{"formula": "ordered Hf₀.₅Zr₀.₅Se₂", "sg": "P2₁/m", "case": "2D form, 1 layer", "xc": "PBE+D3(BJ)", "cleavage energy Ecl [J/m²]": 0.45}
{"formula": "TiIrO₄", "sg": "Cmmm", "case": "N replacing O (N_O) (next to 1 Ir and 2 Ti), 1 in 16", "xc": "DFT (PBE)", "cell length a [angstrom]": 6.481, "b lattice parameter [angstrom]": 6.527, "unit cell dimension c [angstrom]": 3.080, "average distance from the dopant site to its 3 nearest neighbors [angstrom]": 1.952, "relative change in volume per atom [%]": 0.400}